First-principles data

1. (110) rock-salt MgS surface [No. 225], thickness t = 20.1 Å: DFT-r2SCAN ionization energy 5.25 eV
2. (100) ordered PtGe<sub>0.5</sub>Si<sub>0.5</sub> surface [No. 51], thickness t = 9.9 Å: DFT-PBE surface energy 0.53 J/m²
3. Ru, thin (10-10)-oriented layer, thickness: approx. 9 Å: DFT-PBEsol density of states within about 0.2 eV of the Fermi level 1.237 states/eV per atom
4. (11-20) ilmenite-type TiZnO<sub>3</sub> surface [No. 148], thickness t = 5.1 Å: DFT-PBE electron affinity 4.05 eV